Computed values

Compound	Space group	System	Theory	Remark	Result
gaseous IrHCl2	-	name: dichlorohydridoiridium	ωB97M-V//ωB97X-D3(BJ)	not checked against measurements	vertical ionisation energy (VIE) 9.80 eV; adiabatic ionization potential 9.76 eV; E(neutral) − E(anion) with both at the neutral equilibrium geometry 2.81 eV; adiabatic electron affinity 3.00 eV; VDE of the anion 3.12 eV
bixbyite indium(III) oxide	Ia-3	substitutional P impurity at the O site, overall spin moment 1 μB when the defect charge is +2, 0 μB when it is +1	DD-r²SCAN	it has rearranged away from the named sites; one charge is never the lowest (negative U); the host also self-traps holes; such values missed their lab check	luminescence band width at 0 K for capture of a hole by the defect with charge +1 0.42 eV
iridium	Fm-3m	interstitial P	PBEsol	not checked against measurements	defect formation energy relative to the lowest-energy P site 2.27 eV
OH-terminated amorphous InGaZnO$_4$ (6.9 OH nm⁻²)	-	reaction HfCl4 → HfCl3* + Cl*, simulation cell cross-section 1.16 nm²	r²SCAN+rVV10	an unconfirmed saddle; one patch of a glass that a learned potential made; other bonds change too; the slab has a lower form	d$_{TS}$(Hf–O) of the bond formed in the reaction 2.09 angstrom; d$_{TS}$(Cl–Ga) of the bond formed in the reaction 2.44 angstrom; d$_{TS}$(Hf–Cl) of the bond cleaved in the reaction 3.10 angstrom; lower bound on ν$_{imag}$ of the transition state 14 cm^-1
polar o-HfO$_2$ co-doped with cation-site Nb (12.5%) and anion-site N (6.25%)	-	zero stress, single Hf$_{28}$Nb$_4$O$_{60}$N$_4$ SQS, homogeneous polarization switching via the tetragonal phase	PBEsol	the same calculation in r2SCAN+rVV10 missed its lab check; the tetragonal structure is distorted; real films switch at far lower fields	forward-switching intrinsic E$_c$, from the steepest gradient of the energy–polarization path 16.2 MV/cm; E$_c$ (intrinsic, max. path slope, backward) 16.3 MV/cm
(Li, Nb) co-doped layered hexagonal GaN with 8.33% Li and 8.33% Nb on the cation sites, layers held flat	-	zero stress, one Ga$_{40}$Li$_4$Nb$_4$N$_{48}$ special quasirandom structure (SQS)	HSE06 on r²SCAN+rVV10 geometries	not checked against measurements	valence band top measured from that of the wurtzite phase, using anion alignment 0.32 eV; CBM offset from the wurtzite phase with alignment at the anions 0.27 eV
baddeleyite-type hafnia	-	substitutional As impurity at the O site, O site with Hf coordination number 4 and average bond distance 2.20 Å, supercell moment 1 μB for charge +4, 0 μB for charge +3	r2SCAN	it has rearranged away from the named sites; one charge is never the lowest (negative U); this method missed its lab check	(+3/+4) CTL above the VBM 0.82 eV; (+3/+4) CTL below the CBM 3.77 eV
two-atom system of uncharged Xe and Bi in free space	-	head-on approach along the lowest potential curve found, at the stated c.m. energy	scalar-relativistic LDA	not checked against measurements; lacks spin-orbit coupling, which matters here	closest-approach distance at 1 eV 2.682 angstrom; closest-approach distance at 3 eV 2.328 angstrom; closest-approach distance at 10 eV 2.000 angstrom; closest-approach distance at 30 eV 1.689 angstrom; closest-approach distance at 100 eV 1.348 angstrom
pristine Rh(111)	-	C atom (bonded to 2 H and 2 C; C-C 1.52 Å) of intact adsorbed BuSH, adsorbate coverage of 1.01 per nm²	RPBE ΔSCF on r²SCAN+rVV10 geometries	not checked against measurements; at best metastable, as a reacted form is lower	core-level C 1s binding-energy shift (relative to C bonded to 2 H and 2 C in gaseous BuSH, 1.52 and 1.53 Å from its heavy neighbours, after adding the adsorbate-free surface's work function) -1.10 eV
the reaction CH3C* → CH2C* + H* on Si-terminated IrSi(011) (axes b < a < c)	-	-	r²SCAN+rVV10//rev-vdW-DF2	the same calculation in rev-vdW-DF2 missed its lab check	activation barrier relative to the adsorbed reactant 0.56 eV
4H-silicon carbide	-	substitutional O impurity at the C site next to a substitutional O impurity at the C site, 4H polytype, charge -1, spin 1/2, on the hexagonal site of C and the hexagonal site of C, about C1 symmetry, nucleus: Si with 3 C at 1.90 to 1.95 Å, 2.98 Å from the atom with the most spin	HSE06	-	Voronoi spin population of the atom 0.106 electrons; s-projected spin magnetization within the atom's PAW sphere 0.017 electrons; p-projected spin magnetization within the atom's PAW sphere 0.033 electrons; integrated d spin density inside the atomic PAW sphere 0.003 electrons
zinc-blende SiGe	F-43m	Pd on Si's site, an ordered alloy, net spin 0 μB at charge 0 and 1 μB at charge -1	HISS	the same atoms are lower as another defect; the spin is unsure	mass-weighted displacement ΔQ between charge states 0 and -1 4.99 amu^½ Å; largest atomic displacement between the 0 and -1 charge states 0.21 angstrom